Simulation summary

At the DFT (PBEsol) level, Li₄H₃Cl [Pm3̄m] (remark: doubtful: the cell and its end members may not have kept one structure) shows a formation energy referenced to the Fm3̄m phases of LiCl and LiH of 126.0 meV per atom.